According to HSE06, the MnGa2O4 (010) surface (#12) (thickness t = 6.0 Å) (remark: not the ground state) has a total magnetic moment per atom of 0.7 μB/atom.
At the r²SCAN level, the Pt_Ni defect in Ni2GeO4 (#141) (1-in-8 replacement) shows an a of 5.913 Å, a lattice parameter c of 8.214 Å, an average distance from the dopant site to its 6 nearest neighbors of 2.223 Å and a relative change in volume per atom of 3.115 %.
According to vdW-DF-C09, the AuCu2Zn (110) surface (#25) (thickness t = 10.8 Å) has a work function Φ of 4.8 eV.
According to PBEsol, Ti3SnC (#221) has a DOS near EF (about ±0.4 eV) of 1.123 states/eV per atom, a VRH shear modulus G of 43.04 GPa, an isotropic Young's modulus in the Voigt–Reuss–Hill (VRH) scheme of 118.6 GPa, an elastic modulus C11 of 218.0 GPa, an elastic modulus C12 of 134.2 GPa and an elastic modulus C44 of 43.81 GPa.
At the PBEsol level, the neutral v_Si defect in PtGaSi (#216) (48-site supercell) (remark: doubtful) shows a DOS near EF (about ±0.4 eV) of 0.391 states/eV per atom.
According to BEEF-vdW, Ru substituting for Co (13-fold site) in Ti5Co4Pd (P4/mmm) (1 in 16) (remark: doubtful: it includes the strain energy of another functional's geometry) has a ΔE_sub of -0.6 eV.
At the optB86b-vdW level, WPt2Si3 (#26) (remark: doubtful: it includes the strain energy of another functional's geometry) shows a formation enthalpy of -0.5 eV/atom.
At the PBEsol level, MgCd4Se2Te3 (#160) shows a CBM effective mass of 0.07 m0.